DFT results

formula, symmetry, system, method, result
RuIr, R-3m, "(11-20) surface, 4.0 Å film", DFT-PBEsol, average nearest-neighbor distance ⟨dNN⟩ 2.510 Å; film thickness (nucleus to nucleus) 2.474 Å; minimum interatomic distance 2.432 Å
orthorhombic HfSiO4, Cmmm, "(010) surface, thickness t = 6.5 Å", DFT-PBEsol, average nearest-neighbor distance ⟨dNN⟩ 1.827 Å; film thickness (nucleus to nucleus) 5.865 Å; minimum interatomic distance 1.727 Å
rhombohedral NiFe, R-3m, "(10-10) surface, thickness t = 5.0 Å", DFT-PBEsol, average nearest-neighbor distance ⟨dNN⟩ 2.415 Å; film thickness (nucleus to nucleus) 4.157 Å; minimum interatomic distance 2.391 Å
rhombohedral MgScGaO4, R3m, "(11-20) surface, thickness t = 6.6 Å", DFT-r2SCAN, average nearest-neighbor distance ⟨dNN⟩ 1.927 Å; film thickness (nucleus to nucleus) 5.258 Å; minimum interatomic distance 1.851 Å
NiPt, -, "(110)-cut slab, approximately 8 Å thick, {100} in cubic notation, with copper replacing the outermost platinum", DFT-PBEsol, average nearest-neighbor distance ⟨dNN⟩ 2.471 Å; vertical height h between the lowest and highest atoms 5.389 Å; nearest-neighbour separation between a substitutional atom and the host film 2.497 Å
tetragonal LaZn2InAs, P4/nmm, "(100) surface, thickness t = 9.4 Å", DFT-PBE, average nearest-neighbor distance ⟨dNN⟩ 2.759 Å; film thickness (nucleus to nucleus) 7.583 Å; minimum interatomic distance 2.562 Å
hexagonal WP, P-6m2, "(11-20) surface, thickness t = 6.4 Å", DFT-PBEsol, average nearest-neighbor distance ⟨dNN⟩ 2.406 Å; film thickness (nucleus to nucleus) 5.181 Å; minimum interatomic distance 2.364 Å
monoclinic AlPO4, P2_1, "(001) surface, thickness t = 9.0 Å", DFT-PBE, average nearest-neighbor distance ⟨dNN⟩ 1.568 Å; film thickness (nucleus to nucleus) 7.128 Å; minimum interatomic distance 1.475 Å
tetragonal Pd2BC2, I4/mmm, "(110) surface, thickness t = 6.1 Å", DFT-PBE, average nearest-neighbor distance ⟨dNN⟩ 1.704 Å; film thickness (nucleus to nucleus) 4.418 Å; minimum interatomic distance 1.462 Å
orthorhombic Hf2TiC3, Immm, "(010) surface, thickness t = 4.5 Å", DFT-PBEsol, average nearest-neighbor distance ⟨dNN⟩ 2.149 Å; film thickness (nucleus to nucleus) 2.292 Å; minimum interatomic distance 2.071 Å
monoclinic HfTiO4, P2_1/m, "(010) surface, thickness t = 3.8 Å", DFT-PBEsol, average nearest-neighbor distance ⟨dNN⟩ 1.851 Å; film thickness (nucleus to nucleus) 2.428 Å; minimum interatomic distance 1.801 Å
orthorhombic WTiO4, Cmmm, "(010) surface, thickness t = 6.9 Å", DFT-PBE, average nearest-neighbor distance ⟨dNN⟩ 1.938 Å; film thickness (nucleus to nucleus) 6.553 Å; minimum interatomic distance 1.872 Å
tetragonal Sc2InN3, I4/mmm, "(110) surface, thickness t = 9.2 Å", DFT-PBE, average nearest-neighbor distance ⟨dNN⟩ 2.220 Å; film thickness (nucleus to nucleus) 7.005 Å; minimum interatomic distance 2.169 Å
trigonal ZrSeTe, P3m1, "2D slab, 1L", PBE+D3(BJ), average nearest-neighbor distance ⟨dNN⟩ 2.754 Å; vertical height h between the lowest and highest atoms 3.407 Å; lattice parameter along the a axis 3.828 Å
w-BN, -, "(10-10) surface, thickness t = 6.6 Å", DFT-PBEsol, average nearest-neighbor distance ⟨dNN⟩ 1.418 Å; film thickness (nucleus to nucleus) 7.986 Å; minimum interatomic distance 1.418 Å
trigonal B2AsSb, P3m1, "(11-20) surface, thickness t = 3.6 Å", DFT-PBE, average nearest-neighbor distance ⟨dNN⟩ 2.034 Å; film thickness (nucleus to nucleus) 2.294 Å; minimum interatomic distance 1.979 Å
Al3Co, -, "(111)-cut slab, ~11 Å thick, outermost Al replaced by In", DFT (LDA), average nearest-neighbor distance ⟨dNN⟩ 2.515 Å; vertical height h between the lowest and highest atoms 9.549 Å; nearest-neighbour separation between a substitutional atom and the host film 2.718 Å
rhombohedral CdSnO3, -, "(0001) surface, thickness t = 20.0 Å", DFT-PBEsol, average nearest-neighbor distance ⟨dNN⟩ 2.084 Å; film thickness (nucleus to nucleus) 17.88 Å; minimum interatomic distance 2.037 Å
rock-salt HfC, -, "(001) surface, thickness t = 13.8 Å", DFT-PBEsol, average nearest-neighbor distance ⟨dNN⟩ 2.258 Å; film thickness (nucleus to nucleus) 11.53 Å; minimum interatomic distance 2.202 Å
monoclinic NiAgAl2, C2/m, "(010) surface, thickness t = 4.3 Å", DFT-PBE, average nearest-neighbor distance ⟨dNN⟩ 2.549 Å; film thickness (nucleus to nucleus) 2.962 Å; minimum interatomic distance 2.407 Å
CsCrS2, R-3m, "(11-20) surface, 7.3 Å film", DFT-r2SCAN, average nearest-neighbor distance ⟨dNN⟩ 2.612 Å; film thickness (nucleus to nucleus) 7.038 Å; minimum interatomic distance 2.275 Å
hexagonal Au2AgSn, P-6m2, "(11-20) surface, thickness t = 8.3 Å", DFT (LDA), average nearest-neighbor distance ⟨dNN⟩ 2.738 Å; film thickness (nucleus to nucleus) 7.221 Å; minimum interatomic distance 2.707 Å
CdI2-type MgI2, P-3m1, "sheet, 2 layers", r²SCAN+D3(BJ), average nearest-neighbor distance ⟨dNN⟩ 2.919 Å; vertical height h between the lowest and highest atoms 10.26 Å; average layer spacing d_avg 6.920 Å
MgZnO2, C2/m, "(100) surface, 19.3 Å film", DFT-PBE, average nearest-neighbor distance ⟨dNN⟩ 2.127 Å; film thickness (nucleus to nucleus) 17.25 Å; minimum interatomic distance 2.082 Å
orthorhombic AgNO2, Imm2, "2D slab, 1L", r²SCAN+D3(BJ), average nearest-neighbor distance ⟨dNN⟩ 1.464 Å; vertical height h between the lowest and highest atoms 2.122 Å; lattice parameter along the a axis 3.107 Å; cell length b 4.878 Å
NaBeAs, P63/mmc, "(11-20) surface, 5.7 Å film", DFT-r2SCAN, average nearest-neighbor distance ⟨dNN⟩ 2.356 Å; film thickness (nucleus to nucleus) 4.155 Å; minimum interatomic distance 2.048 Å
orthorhombic SbTe2I, Pmma, "(001) surface, thickness t = 5.7 Å", DFT-PBEsol, average nearest-neighbor distance ⟨dNN⟩ 2.971 Å; film thickness (nucleus to nucleus) 3.473 Å; minimum interatomic distance 2.774 Å
W3Mo2, -, "(100)-cut slab, approximately 13 Å thick, {211} in cubic notation, with ruthenium replacing the outermost tungsten", DFT-PBE, average nearest-neighbor distance ⟨dNN⟩ 2.614 Å; vertical height h between the lowest and highest atoms 10.97 Å; nearest-neighbour separation between a substitutional atom and the host film 2.524 Å
orthorhombic Mo2GeSi3, Amm2, "(010) surface, thickness t = 4.6 Å", DFT-PBEsol, average nearest-neighbor distance ⟨dNN⟩ 2.520 Å; film thickness (nucleus to nucleus) 2.776 Å; minimum interatomic distance 2.487 Å
ScAl3N4, Cm, "(010) surface, 8.1 Å film", DFT-PBE, average nearest-neighbor distance ⟨dNN⟩ 1.880 Å; film thickness (nucleus to nucleus) 6.837 Å; minimum interatomic distance 1.803 Å
orthorhombic TiNiSi, Pnma, "(010) surface, 3.7 Å film", DFT-PBE, average nearest-neighbor distance ⟨dNN⟩ 2.352 Å; film thickness (nucleus to nucleus) 2.177 Å; minimum interatomic distance 2.342 Å
Sn2SSe3, Pm, "sheet, 1 layer", PBE+D3(BJ), average nearest-neighbor distance ⟨dNN⟩ 2.659 Å; vertical height h between the lowest and highest atoms 3.230 Å; lattice parameter along the a axis 3.781 Å; cell length b 6.539 Å